Calculated properties

Within r2SCAN+rVV10, polar orthorhombic (Pca21) ZrO2 with Ti on 6.25% of the cation sites ((111) film at -2% biaxial strain, one quasi-random Zr30Ti2O64 cell) is found to have an average AIM (Bader) charge of Ti of 2.35 e, an average AIM (Bader) charge of Zr of 2.69 e and an average AIM (Bader) charge of O of -1.33 e.
Ti-doped m-Hf0.5Zr0.5O2 (P21/c), 6.25 cat% Ti (on a (001) polar-phase template at -2% epitaxial strain, in its own energetically favored orientation, one Hf15Zr15Ti2O64 quasirandom configuration) was studied in r2SCAN+rVV10, where its average AIM (Bader) charge of Ti equals 2.35 e, its average AIM (Bader) charge of Hf equals 2.71 e, its average AIM (Bader) charge of Zr equals 2.68 e and its average AIM (Bader) charge of O equals -1.34 e.
Within r2SCAN+rVV10, monoclinic (P21/c) HfO2 with Ti on 6.25% of the cation sites (clamped to the polar phase's (001) plane at +2% biaxial strain, in its own lowest orientation, one quasi-random Hf30Ti2O64 cell) is found to have an average AIM (Bader) charge of Ti of 2.35 e, an average AIM (Bader) charge of Hf of 2.72 e and an average AIM (Bader) charge of O of -1.35 e.